the Boltzmann equation for a metal (r2SCAN, scaled by Ziman's formula, with PBEsol's spin-orbit correction) gives Pb2Pt (No. 140) a Ziman resistivity ρe-ph at T = 77 K (r²SCAN plus SOC correction, if any) of 17.50 μΩ·cm.
the Boltzmann equation for a metal (r2SCAN, scaled by Ziman's formula, with PBEsol's spin-orbit correction) predicts that Hf3N (No. 182) has a Ziman resistivity ρe-ph at T = 77 K (r²SCAN plus SOC correction, if any) of 13.21 μΩ·cm.
the Boltzmann equation for a metal (r2SCAN, scaled by Ziman's formula, with PBEsol's spin-orbit correction) gives Zr2LuN3 (No. 164) (spin-orbit: if heavy) a Ziman resistivity ρe-ph at T = 77 K (r²SCAN plus SOC correction, if any) of 1.86 μΩ·cm.
the Boltzmann equation for a metal (r2SCAN, scaled by Ziman's formula, with PBEsol's spin-orbit correction) gives Pt7Sb (No. 225) a Ziman resistivity ρe-ph at T = 77 K (r²SCAN plus SOC correction, if any) of 15.51 μΩ·cm.
the Boltzmann equation for a metal (r2SCAN, scaled by Ziman's formula, with PBEsol's spin-orbit correction) predicts that Re2Y (No. 194) has a Ziman resistivity ρe-ph at T = 77 K (r²SCAN plus SOC correction, if any) of 9.59 μΩ·cm.
the Boltzmann equation for a metal (r2SCAN, scaled by Ziman's formula, with PBEsol's spin-orbit correction) predicts that Mg3TaIr4 (P4/mmm) has a Ziman resistivity ρe-ph at T = 77 K (r²SCAN plus SOC correction, if any) of 0.86 μΩ·cm.
the Boltzmann equation for a metal (r2SCAN, scaled by Ziman's formula, with PBEsol's spin-orbit correction) predicts that Sn3AgK (No. 107) has a Ziman resistivity ρe-ph at T = 77 K (r²SCAN plus SOC correction, if any) of 7.59 μΩ·cm.
the Boltzmann equation for a metal (r2SCAN, scaled by Ziman's formula, with PBEsol's spin-orbit correction) predicts that BiSnLa (No. 63) has a Ziman resistivity ρe-ph at T = 77 K (r²SCAN plus SOC correction, if any) of 7.84 μΩ·cm.
the Boltzmann equation for a metal (r2SCAN, scaled by Ziman's formula, with PBEsol's spin-orbit correction) gives Ta6Mo5Ir (Immm) a Ziman resistivity ρe-ph at T = 77 K (r²SCAN plus SOC correction, if any) of 1.33 μΩ·cm.
the Boltzmann equation for a metal (r2SCAN, scaled by Ziman's formula, with PBEsol's spin-orbit correction) gives Zr2Hf2N3 (No. 12) a Ziman resistivity ρe-ph at T = 77 K (r²SCAN plus SOC correction, if any) of 3.69 μΩ·cm.
the Boltzmann equation for a metal (r2SCAN, scaled by Ziman's formula, with PBEsol's spin-orbit correction) gives D03 WTa3 a Ziman resistivity ρe-ph at T = 77 K (r²SCAN plus SOC correction, if any) of 1.86 μΩ·cm.
the Boltzmann equation for a metal (r2SCAN, scaled by Ziman's formula, with PBEsol's spin-orbit correction) gives alpha-tungsten (spin-orbit: if heavy) a Ziman resistivity ρe-ph at T = 77 K (r²SCAN plus SOC correction, if any) of 0.68 μΩ·cm.
the Boltzmann equation for a metal (r2SCAN, scaled by Ziman's formula, with PBEsol's spin-orbit correction) predicts that Zr2Hf2C3 (No. 12) has a Ziman resistivity ρe-ph at T = 77 K (r²SCAN plus SOC correction, if any) of 2.10 μΩ·cm.
the Boltzmann equation for a metal (r2SCAN, scaled by Ziman's formula, with PBEsol's spin-orbit correction) gives IrTa8 (No. 148) (spin-orbit: if heavy) a Ziman resistivity ρe-ph at T = 77 K (r²SCAN plus SOC correction, if any) of 4.02 μΩ·cm.
the Boltzmann equation for a metal (r2SCAN, scaled by Ziman's formula, with PBEsol's spin-orbit correction) gives Au3Pd2Y3 (No. 123) (spin-orbit: if heavy) a Ziman resistivity ρe-ph at T = 77 K (r²SCAN plus SOC correction, if any) of 4.07 μΩ·cm.
the Boltzmann equation for a metal (r2SCAN, scaled by Ziman's formula, with PBEsol's spin-orbit correction) predicts that Ta3SiC (No. 63) has a Ziman resistivity ρe-ph at T = 77 K (r²SCAN plus SOC correction, if any) of 6.80 μΩ·cm.